{"formula": "ordered Si2.5Sn1.5C", "sg": "#8", "xc": "MS-B86bl", "density of states within about 0.4 eV of the Fermi level [states/eV per atom]": 0.229}
{"formula": "SnAl2La5", "sg": "#140", "case": "neutral Al antisite on the Sn site, periodic cell with 32 atoms", "xc": "DFT-PBEsol", "density of states within about 0.4 eV of the Fermi level [states/eV per atom]": 1.197}
{"formula": "Ti3ZrHfN5", "sg": "#160", "case": "neutral Hf vacancy, periodic cell with 40 atoms", "xc": "DFT-PBEsol", "density of states within about 0.4 eV of the Fermi level [states/eV per atom]": 0.352}
{"formula": "Zn4AgPd5", "sg": "#123", "case": "neutral Zn vacancy (site 2 of 2), periodic cell with 40 atoms", "xc": "vdW-DF2", "density of states within about 0.4 eV of the Fermi level [states/eV per atom]": 0.266}
{"formula": "IrAl3", "sg": "P63/mmc", "case": "Ga substituting for Ir, 5.56% Ga", "xc": "MN15-L", "density of states within about 0.4 eV of the Fermi level [states/eV per atom]": 0.204}
{"formula": "GeSi3C3Sn", "sg": "#6", "case": "Bi atom occupying a Sn lattice site, 1 out of 4", "xc": "vdW-DF-C09", "density of states within about 0.4 eV of the Fermi level [states/eV per atom]": 0.089}
{"formula": "Ni4PtFe3", "sg": "#139", "case": "neutral Pt vacancy, periodic cell with 32 atoms", "xc": "DFT (r2SCAN)", "density of states within about 0.4 eV of the Fermi level [states/eV per atom]": 0.605, "spin polarisation near the Fermi level [%]": -53.32, "net spin moment of the cell [μB]": 49.02, "largest spin moment on one atom [μB]": 3.208}
{"formula": "Ir2V", "sg": "#141", "xc": "DFT (r2SCAN)", "density of states within about 0.4 eV of the Fermi level [states/eV per atom]": 0.706, "spin polarisation near the Fermi level [%]": 29.49, "largest spin moment on one atom [μB]": 0.560}
{"formula": "AuPd3Ca2Si4", "sg": "#115", "xc": "DFT-PBEsol", "density of states within about 0.4 eV of the Fermi level [states/eV per atom]": 0.469}
{"formula": "Al5Cu2Ag2Ni", "sg": "#8", "xc": "DFT-PBEsol", "density of states within about 0.4 eV of the Fermi level [states/eV per atom]": 0.244}
{"formula": "Cu3Au5", "sg": "#65", "xc": "r²SCAN+D4", "density of states within about 0.4 eV of the Fermi level [states/eV per atom]": 0.282}
{"formula": "AuPd2Si4", "sg": "#166", "xc": "AM05", "density of states within about 0.4 eV of the Fermi level [states/eV per atom]": 0.317}